[PET-OMat-S (machine-learned potential)] PtSTe (F-43m) (remark: without LO-TO splitting): highest optical phonon frequency at Γ = 334 1/cm
[WC] Co4HfSc (F-43m): heat of formation = -0.40 eV/atom
[PET-MAD-S 1.6 (machine-learned potential)] AlGaIn2P4 (I-4): mean atomic volume = 22.9 Å³ per atom
[PET-OMat-S (machine-learned potential)] B20 RuGe (P213), +2% strain along the [111] axis, no transverse cell relaxation: lowest zone-center optical phonon frequency (negative if imaginary) = 101.4 1/cm
[GGA-PBEsol] GaPbTlBr6 (P3): heat of formation = -0.93 eV/atom
[GGA-PBEsol] Rh2IrV3 (C2/m): bulk modulus B_0 = 272 GPa
[GGA-PBEsol] NaSrP (F-43m): heat of formation = -0.80 eV/atom
[r2SCAN meta-GGA] ordered Ga0.5Al0.5P (P-4m2), [100], [001] shear strain component = +2.25%: energy relative to the unstrained structure = 2.229 meV/atom, τ = 1.570 GPa
[GGA-PBEsol] Ga7As4Sb3 (R3m): mean atomic volume = 25.2 Å³ per atom
[BLYP] Ga9Mo2Ti (Fmmm), at the lattice parameters of TiMo2Al9: density of states N(E) averaged over approximately E_F ± 0.4 eV = 0.424 states/eV per atom
[GGA-PBEsol] NiFe2 (Fd-3m): electron spin polarization in an energy window around E_F = -27.22 %, largest atomic spin magnetic moment = 2.022 Bohr magnetons
[HSE06 hybrid DFT] Tl2AgKO2 (Cm): calculated direct band gap = 1.514 eV, hole effective mass (harmonic mean over directions) = 0.865 m0
[PET-MAD-S 1.6 (machine-learned potential)] ordered Ba0.5Sr0.5F2 (P4/mmm), m/n superlattice, m = 1, n = 1: heat of formation = -4.23 eV/atom
[PBEsol+U] ZnSiO3 (zinc metasilicate) (R32): calculated direct band gap = 4.196 eV
[GGA-PBEsol] VGa (Cmcm), +1.5% biaxial strain in the (001) plane: density of states N(E) averaged over approximately E_F ± 0.2 eV = 0.630 states/eV per atom, average v_F = 2.618 10⁵ m/s, energy relative to the unstrained structure = 4.378 meV/atom, direction-averaged in-plane stress σ_ip (positive for tension) = 3.043 GPa
[r²SCAN+D3(BJ)] Ta3TeS (Cmcm): mean S–neighbor distance (5 nearest neighbors) = 2.554 Å
[rVV10] NH4Cl (P-43m): mean atomic volume = 9.2 Å³ per atom
[r2SCAN meta-GGA] Bi3Sn2Zn2As (C2): v_t (polycrystal) = 1.777 km/s, Debye temperature from elastic constants = 185.8 K
[HSE12] MoTiCN (P-3m1): density of states N(E) averaged over approximately E_F ± 0.2 eV = 0.370 states/eV per atom
[PBEsol on HSE06 bands + SOC] 1T-zirconium diselenide (P-3m1): electron mobility averaged over all directions at room temperature = 41.53 cm²/(V s), electron mobility (⊥ c, 300 K) = 50.87 cm²/(V s), c-axis electron mobility μ_n (300 K) = 22.85 cm²/(V s), p-type carrier mobility at room temperature (orientational average) = 69.54 cm²/(V s), hole mobility within the (001) plane at room temperature = 57.16 cm²/(V s), μ_h along c at room temperature = 94.30 cm²/(V s)
[MACE-MPA-0 (machine-learned potential)] Ge2Sn (P4/nmm): mean atomic volume = 22.8 Å³ per atom
[GGA-PBEsol] Zn2CdSTeSe (C2): calculated energy band gap = 0.82 eV
[r2SCAN meta-GGA] ordered Rb0.8Na0.2H (R-3m): mean atomic volume = 24.2 Å³ per atom
[PBEsol0] Ca6ZrSe8 (Fm-3m): calculated direct band gap = 3.147 eV
[MACE-MPA-0 (machine-learned potential)] AlIr2Mo (P4/mmm): mean atomic volume = 14.2 Å³ per atom
[HSEsol] AlPd2Y (R-3m): calculated energy band gap = 0.00 eV
[MACE-MPA-0 (machine-learned potential)] Mg2YFe2 (I4/mmm) (remark: without LO-TO splitting): highest optical phonon frequency at Γ = 285 1/cm
[HISS] Cd2YAsO6 (R3): average electron effective mass = 0.34 m0
[vdW-DF3-opt1] NbAg3S2TeSe (Cm): heat of formation = -0.39 eV/atom
[HSE06 hybrid DFT] fluorite-type copper dialuminide (Fm-3m): calculated energy band gap = 0.00 eV; vs experiment: CuAl2 (CuAl2 type, I4/mcm): band gap = 0 eV (a metal, no gap)
[LMBJ] InGaMgSe2Te2 (C2): average electron effective mass = 0.25 m0
[GGA-PBEsol] Li2BaSrSb2 (P-4m2): average electron effective mass = 1.11 m0